First-principles data

r²SCAN predicts that Yb3Si5 (space group P-62m, No. 189) has an interband imaginary permittivity ε″ at 3 eV of 16 and an interband imaginary permittivity ε″ at 5 eV of 9.9.
r²SCAN gives HfTa2Ru3 (space group P4/mmm) an interband imaginary permittivity ε″ at 0.5 eV of 75, an interband imaginary permittivity ε″ at 0.75 eV of 36, an interband imaginary permittivity ε″ at 1 eV of 23, an interband imaginary permittivity ε″ at 1.25 eV of 18, an interband imaginary permittivity ε″ at 1.5 eV of 14 and an interband imaginary permittivity ε″ at 2 eV of 15.
r²SCAN gives BaAg2Ga3 (space group Cmcm, No. 63) an interband imaginary permittivity ε″ at 3 eV of 14 and an interband imaginary permittivity ε″ at 5 eV of 4.5.
r2SCAN+rVV10 gives Ca2Sn2As3 (space group C2/m, No. 12) an interband imaginary permittivity ε″ at 0.5 eV of 1.9, an interband imaginary permittivity ε″ at 0.75 eV of 1.3, an interband imaginary permittivity ε″ at 1 eV of 1.9, an interband imaginary permittivity ε″ at 1.25 eV of 6.0, an interband imaginary permittivity ε″ at 1.5 eV of 11 and an interband imaginary permittivity ε″ at 2 eV of 9.8.
r²SCAN gives Sr3Rh2Zn9 (space group Immm) an interband imaginary permittivity ε″ at 3 eV of 8.6 and an interband imaginary permittivity ε″ at 5 eV of 4.1.
r²SCAN predicts that HfZr3Bi2As2 (space group P3m1) has an interband imaginary permittivity ε″ at 0.5 eV of 57, an interband imaginary permittivity ε″ at 0.75 eV of 41, an interband imaginary permittivity ε″ at 1 eV of 33, an interband imaginary permittivity ε″ at 1.25 eV of 27, an interband imaginary permittivity ε″ at 1.5 eV of 20 and an interband imaginary permittivity ε″ at 2 eV of 17.
r2SCAN+rVV10 gives Y6InGe2Se3 (space group C2/m, No. 12) an interband imaginary permittivity ε″ at 3 eV of 7.5 and an interband imaginary permittivity ε″ at 5 eV of 6.9.
r²SCAN predicts that Pd12PtIn3 (space group P4/mmm, No. 123) has an interband imaginary permittivity ε″ at 0.5 eV of 106, an interband imaginary permittivity ε″ at 0.75 eV of 74, an interband imaginary permittivity ε″ at 1 eV of 57, an interband imaginary permittivity ε″ at 1.25 eV of 35, an interband imaginary permittivity ε″ at 1.5 eV of 29 and an interband imaginary permittivity ε″ at 2 eV of 18.
r²SCAN predicts that Nb3B4 (space group Immm, No. 71) has an interband imaginary permittivity ε″ at 0.5 eV of 56, an interband imaginary permittivity ε″ at 0.75 eV of 43, an interband imaginary permittivity ε″ at 1 eV of 29, an interband imaginary permittivity ε″ at 1.25 eV of 25, an interband imaginary permittivity ε″ at 1.5 eV of 22 and an interband imaginary permittivity ε″ at 2 eV of 18.
r²SCAN predicts that V3Cr3B4 (space group Amm2, No. 38) has an interband imaginary permittivity ε″ at 3 eV of 21 and an interband imaginary permittivity ε″ at 5 eV of 14.
r²SCAN gives La3IrAl3Sn2 (space group P-62m, No. 189) an interband imaginary permittivity ε″ at 3 eV of 19 and an interband imaginary permittivity ε″ at 5 eV of 8.7.
r²SCAN gives BaAgZn2 (space group Cmcm) an interband imaginary permittivity ε″ at 0.5 eV of 68, an interband imaginary permittivity ε″ at 0.75 eV of 41, an interband imaginary permittivity ε″ at 1 eV of 33, an interband imaginary permittivity ε″ at 1.25 eV of 26, an interband imaginary permittivity ε″ at 1.5 eV of 19 and an interband imaginary permittivity ε″ at 2 eV of 13.